First-principles data

According to DFT (PBEsol), BaLaAu2Sn2 in P-3m1, trigonal has a (ρλ)_ab of 27.35 10⁻¹⁶ Ω m², a bulk resistivity × MFP, c direction of 29.37 10⁻¹⁶ Ω m², a Hill-averaged Poisson ratio of 0.278, a longitudinal sound speed in the polycrystalline material of 3.231 km s⁻¹, a transverse sound velocity vt of the polycrystalline aggregate of 1.793 km s⁻¹ and a Debye characteristic temperature from elastic data of 196.7 K.